Simulation summary

With PBEsol, we obtain for cubic Ca2SnZrO6 [Fm-3m, no. 225] a lowest ω_opt(Γ) (< 0 if imaginary) of -232.1 cm^-1.
With vdW-DF, we obtain for tetragonal sodium rhenate(VII) (NaReO4) [I41/amd, no. 141] a lowest ω_opt(Γ) (< 0 if imaginary) of -57.47 cm^-1.
Calculations on a sheet of PdPtSe2S2 (+0.75% uniaxial strain along a shortest lattice vector) with PBEsol yield a lowest ω_opt(Γ) (< 0 if imaginary) of 92.71 cm^-1.
Calculations on trigonal Zn4Se3Te [P3m1, no. 156] with SevenNet-0 (machine-learned potential) yield a lowest ω_opt(Γ) (< 0 if imaginary) of 34.11 cm^-1.
Calculations on orthorhombic YSc6GaN8 [Pmm2, no. 25] with MACE-MPA-0 (machine-learned potential) yield a lowest ω_opt(Γ) (< 0 if imaginary) of -119.2 cm^-1.
Calculations on TiMoN2 [P4/mmm] with PET-OMat-S (machine-learned potential) yield a lowest ω_opt(Γ) (< 0 if imaginary) of -284.3 cm^-1.
Calculations on cubic strontium titanium oxide (+0.5% biaxial strain in the (001) plane) with PBE yield a lowest ω_opt(Γ) (< 0 if imaginary) of -162.3 cm^-1 and a relative permittivity ε_r (electronic contribution, averaged over directions) of 6.370. As measured, unstrained SrTiO3 (perovskite, Pm-3m) has an electronic permittivity of 5.2.
With MACE-MPA-0 (machine-learned potential), we obtain for rhombohedral Y2ScAlO6 [R-3, no. 148] a lowest ω_opt(Γ) (< 0 if imaginary) of 114.7 cm^-1.
With PBEsol, we obtain for trigonal Sc2InAlN4 [P3m1, no. 156] a lowest ω_opt(Γ) (< 0 if imaginary) of 83.70 cm^-1 and a relative permittivity ε_r (electronic contribution, averaged over directions) of 6.453.
Calculations on monoclinic CuInF4 [C2/m, no. 12] with PET-OMat-S+D3(BJ) (machine-learned potential) yield a lowest ω_opt(Γ) (< 0 if imaginary) of -42.75 cm^-1.
Calculations on orthorhombic ScAlPAs [Pmm2, no. 25] with PBE yield a lowest ω_opt(Γ) (< 0 if imaginary) of 87.92 cm^-1.
With PET-OMat-S (machine-learned potential), we obtain for cubic Al4SbAs3 [P-43m, no. 215] a lowest ω_opt(Γ) (< 0 if imaginary) of 80.22 cm^-1.
Calculations on trigonal In2PSb [P3m1, no. 156] (+0.5% uniaxial strain along [0001]) with PBE yield a lowest ω_opt(Γ) (< 0 if imaginary) of 38.05 cm^-1.
Calculations on tetragonal Cu2NCl [P42, no. 77] with SevenNet-l3i5 (machine-learned potential) yield a lowest ω_opt(Γ) (< 0 if imaginary) of -48.95 cm^-1.
Calculations on vacancy-ordered double perovskite Cs2TeCl6 [Fm-3m] with PBEsol yield a lowest ω_opt(Γ) (< 0 if imaginary) of 44.08 cm^-1, a relative permittivity ε_r (electronic contribution, averaged over directions) of 3.400, a directionally averaged long-wavelength refractive index of 1.844 and an extraordinary minus ordinary refractive index of 0.000.
Calculations on rhombohedral AlBAs2 [R3m, no. 160] (on the lattice of AlBP2) with r²SCAN yield a lowest ω_opt(Γ) (< 0 if imaginary) of 75.30 cm^-1.
Calculations on TiS2 [P-3m1] with optB88-vdW yield a lowest ω_opt(Γ) (< 0 if imaginary) of 120.8 cm^-1.
With PET-MAD-S 1.6 (machine-learned potential), we obtain for trigonal ZrNbN2 [P3m1, no. 156] a lowest ω_opt(Γ) (< 0 if imaginary) of 83.86 cm^-1.
With PET-OMat-S (machine-learned potential), we obtain for tetragonal Mn6Ga2CN [P4/mmm, no. 123] a lowest ω_opt(Γ) (< 0 if imaginary) of 112.8 cm^-1.
With SevenNet-l3i5 (machine-learned potential), we obtain for rhombohedral LiBe2BO3F2 [R32, no. 155] a lowest ω_opt(Γ) (< 0 if imaginary) of -260.9 cm^-1.
With r²SCAN, we obtain for α-cristobalite silicon dioxide [P41212, no. 92] a lowest ω_opt(Γ) (< 0 if imaginary) of 51.06 cm^-1.
With Stillinger-Weber (force field), we obtain for rhombohedral Cd2Zn3Te5 [R3m, no. 160] a lowest ω_opt(Γ) (< 0 if imaginary) of 28.63 cm^-1.
Calculations on orthorhombic Ga2AlN3 [Imm2, no. 44] with PBEsol yield a lowest ω_opt(Γ) (< 0 if imaginary) of 173.5 cm^-1, a relative permittivity ε_r (electronic contribution, averaged over directions) of 5.439 and a directionally averaged long-wavelength refractive index of 2.332.
Calculations on B1 hafnium monocarbide (+0.5% biaxial strain in the (001) plane) with PBEsol yield a lowest ω_opt(Γ) (< 0 if imaginary) of 435.7 cm^-1.